DFT results

Crystal  Symmetry  Functional  Density [g/cc]  Formation energy ΔE_cp relative to the most competing phases [meV atom⁻¹]  Cohesive energy E_c [eV per atom]  Density of states at the Fermi level [per eV per atom]
MnRh3Sb4  P-31m  r²SCAN+rVV10  9.09  60  4.47  0.47